1. orthorhombic Sr5Sn3 in Fmmm, No. 69, neutral vacant Sr site (VSr) (5-fold site), 32-atom cell: r2SCAN+D3(BJ) (remark: doubtful: the moment doesn't fit the electron count, so bands are partly filled on this k-mesh) total spin magnetic moment of the cell 2.25 Bohr magnetons, maximum atom-resolved spin moment 0.165 Bohr magnetons
2. 3R β-CuCNS in R3m, Co substituting for Cu, 25% Co: SOGGA total spin magnetic moment of the cell 2 Bohr magnetons, maximum atom-resolved spin moment 1.498 Bohr magnetons
3. ordered SnS1.2Se0.8, As replacing S (AsS) (site 2 of 3) in a sheet, 1 in 12: r2SCAN+rVV10 (remark: doubtful) total spin magnetic moment of the cell 0.333 Bohr magnetons, maximum atom-resolved spin moment 0.089 Bohr magnetons
4. tetragonal SnS2 in I-42d, No. 122, Bi replacing Sn (BiSn), 1 in 10: DFT (PBEsol) total spin magnetic moment of the cell 0.999 Bohr magnetons, maximum atom-resolved spin moment 0.127 Bohr magnetons
5. B3 BeS, Pd replacing Be (PdBe), 1 in 27: DFT (PBEsol) (remark: doubtful: the moment doesn't fit the electron count, so bands are partly filled on this k-mesh) total spin magnetic moment of the cell 1.777 Bohr magnetons, maximum atom-resolved spin moment 0.616 Bohr magnetons
6. monoclinic YSc2In3N6 in Cm, No. 8, neutral vacant Sc site (VSc) (site 1 of 2), 24-atom cell: TPSS total spin magnetic moment of the cell 2.979 Bohr magnetons, maximum atom-resolved spin moment 0.336 Bohr magnetons
7. K2SrNiN6O12 in Fm-3, neutral Sr-on-K antisite, 44-atom cell: TASK total spin magnetic moment of the cell 5 Bohr magnetons, maximum atom-resolved spin moment 1.487 Bohr magnetons
8. tetragonal CdSiP2 in I-42d, No. 122, Cr replacing Cd (CrCd), 1 in 10: DFT (PBEsol) total spin magnetic moment of the cell 4 Bohr magnetons, maximum atom-resolved spin moment 3.152 Bohr magnetons